{"formula": "Ag₂MnSiSSe₃", "sg": "Cm, no. 8", "xc": "DFT-PBEsol", "remark": "doubtful", "hole mass (harmonic mean over directions) [m_e]": 0.802}
{"formula": "LuAlH₄F₂", "sg": "I4/mmm, no. 139", "xc": "DFT-HSE06", "remark": "doubtful", "hole mass (harmonic mean over directions) [m_e]": 0.670}